Hf5O2N5 (C2/m) by DFT (r2SCAN) => coherence length without defects in r2SCAN 2362 nm, London penetration depth without defects 77 nm, product of λ and the phonons' mean square energy in r2SCAN 783 meV², logarithmic mean energy of the phonons that couple in r2SCAN 29.4 meV
Ti8C4N3 (C2/m) by DFT (r2SCAN) => coherence length without defects in r2SCAN 3827 nm, London penetration depth without defects 63 nm, product of λ and the phonons' mean square energy in r2SCAN 894 meV², logarithmic mean energy of the phonons that couple in r2SCAN 44.0 meV
Ti4N3 (C2/m) by DFT (r2SCAN) => coherence length without defects in r2SCAN 530 nm, London penetration depth without defects in r2SCAN 62 nm, product of λ and the phonons' mean square energy in r2SCAN 787 meV², logarithmic mean energy of the phonons that couple 35.4 meV
Tm3Os (Pnma) by DFT (r2SCAN) => coherence length without defects in r2SCAN 1398 nm, London penetration depth without defects in r2SCAN 113 nm, product of λ and the phonons' mean square energy 43 meV², logarithmic mean energy of the phonons that couple in r2SCAN 8.8 meV